Simulation summary

When an atomically thin sheet of ReMoSe4 is calculated with DFT-PBEsol, the vacuum work function is 4.33 eV. When a sheet of GaSc3SeTe5 is calculated with DFT (LDA), the vacuum work function is 5.13 eV. When an atomically thin sheet of YCI (+4.5% in-plane uniaxial strain perpendicular to the shortest lattice vector) is calculated with DFT (LDA), the vacuum work function is 4.78 eV. We ran DFT (LDA) on an atomically thin sheet of MoReNb2S8 and found that its vacuum work function is 6.08 eV. When a sheet of FeS (+0.75% uniaxial strain in its plane, at right angles to a shortest lattice vector) is calculated with optB88-vdW, the vacuum work function is 4.91 eV. When an atomically thin sheet of zinc aluminum telluride (ZnAl2Te4) is calculated with RPBE (remark: doubtful), the vacuum work function is 3.49 eV. We ran DFT (LDA) on a sheet of CrAsSe4 and found that its vacuum work function is 5.65 eV. We ran DFT-PBE on an atomically thin sheet of tungsten disulphide (WS2) and found that its vacuum work function is 5.67 eV. When an atomically thin sheet of ReMo3S8 is calculated with DFT (r2SCAN), the vacuum work function is 4.37 eV. We ran DFT-PBEsol on an atomically thin sheet of Nb4S3O5 (remark: doubtful) and found that its vacuum work function is 6.31 eV. When an atomically thin sheet of ReMoS4 (in-plane εxx = εyy = +2.4%) is calculated with DFT-PBEsol, the vacuum work function is 4.45 eV. When an atomically thin sheet of gallium antimonide (GaSb) is calculated with DFT-PBE (remark: doubtful), the vacuum work function is 4.98 eV.